Computed values

With DFT-r2SCAN, we obtain for a sheet of Bi2Sb4Te6Se3 an alloy formation energy referenced to the corresponding Bi₂Sb₄Te₉ and Bi₂Sb₄Se₉ sheets of 11.32 meV per atom.